According to LDA on r2SCAN+rVV10 geometries, an orthorhombic (Pca2_1) Hf0.5Zr0.5O2(001) ferroelectric capacitor with W(110) electrodes at zero bias (8-cation-layer monodomain film, cation-ordered, sharp interfaces, bcc W electrodes strained to the film lattice, 1/6 excess O per terminal cation at the top interface, P referenced to cubic fluorite and directed away from the top electrode) (remark: not checked against measurements) has an out-of-plane electric field in the film (negative if it opposes the polarization) of 1.4 MV/cm.